First-principles data

## low-density non-crystalline InGaZnO$_4$ (mass density 5.53 g/cm³), O atom (bonded to 1 In and 2 Ga; 3.60 Å from the defect) at interstitial H (charge -1; as a hydroxyl; nearest metals Ga at 2.4 Å, Zn at 2.5 Å, Zn at 2.5 Å, Zn at 2.9 Å and Ga at 3.1 Å)
LAK on r²SCAN geometries results
remark: such values missed their lab check; a learned potential made the glass; it may ionize in a larger cell; metals trap two of the electrons, and in HSE06 such forms are almost never as stable as charge +1; includes a lasting rearrangement of the glass
quadrupole coupling C_Q of ¹⁷O: 4.74 MHz

## α-cristobalite SiO2(101) with 4.9 single silanols per nm², etch step (*CH2)2(*O)SiF + HF(g) + H2O(g) → (*CH2)(*O)SiF2 + *CH3 + H2O(g) (HF breaking the Si-C back bond, with H2O as the proton's relay; CH2 in place of two of the site's O neighbours), 1.63 nm² cell
r²SCAN+rVV10 results
remark: not checked against measurements
co-adsorption energy of both molecules before reaction (negative if bound): -1.36 eV
reaction energy (from the separated reactants to the separated products): -1.07 eV
reaction energy (from the separated reactants to the adsorbed products, before desorption): -1.62 eV
desorption energy of the gaseous product: 0.55 eV